Crystal & Space group & Case & Functional & Result \\
\hline
CoGe & No. 62 & biaxially strained by -3% in the (010) plane & PET-OMAD-S (machine-learned potential) & energy relative to the unstrained cell 6.908 meV/atom; mean in-plane stress, positive in tension -2.517 GPa \\
α-cristobalite SiO$_2$ & No. 92 & biaxially strained by +1% in the (001) plane, cell otherwise fixed & DFT (r2SCAN) & energy relative to the unstrained cell 0.169 meV/atom; mean in-plane stress, positive in tension 0.603 GPa \\
tetragonal scheelite BiVO$_4$ & No. 88 & biaxially strained by +3% in the (110) plane, cell otherwise fixed & DFT (r2SCAN) & energy relative to the unstrained cell 17.30 meV/atom; mean in-plane stress, positive in tension 5.581 GPa \\
Au & Fm-3m & -0.75% uniaxial strain along [111] & EAM (force field) & energy relative to the unstrained cell 0.369 meV/atom; uniaxial stress, positive in tension -0.926 GPa \\
Mg$_3$Zn$_4$O$_7$ & No. 160 & biaxially strained by +1% in the (0001) plane & rigid-ion Morse (force field) & energy relative to the unstrained cell 1.722 meV/atom; mean in-plane stress, positive in tension 2.313 GPa \\
Y$_2$O$_2$Se & No. 164 & uniaxially strained by -3% along [11$\bar{2}$0] & PET-OMAD-S (machine-learned potential) & energy relative to the unstrained cell 7.233 meV/atom; uniaxial stress, positive in tension -4.606 GPa \\
Cs$_2$HgClBr$_3$ & No. 71 & biaxially strained by +0.5% in the (100) plane & DFT-LDA & energy relative to the unstrained cell 0.234 meV/atom; mean in-plane stress, positive in tension 0.214 GPa \\
YNiB$_2$ & No. 38 & ε = +2.25% along [100], all other strain components zero & CHGNet 0.3.0 (machine-learned potential) & energy relative to the unstrained cell 3.604 meV/atom; uniaxial stress, positive in tension 3.676 GPa \\